Calculated properties

Crystal, Case, Theory, Remark, Net spin on the atom (in its Voronoi cell) [electrons]
diamond cubic silicon, "Au on a lattice site, charge 0, spin 1/2, about C1 symmetry, nucleus: Si with 3 Si at 2.30 to 2.39 Å and 1 Au at 2.41 Å, 3.82 Å from the atom with the most spin", PBEsol on HSE06 geometries, not the lowest state that a search found; the ground state is unsure, 0.009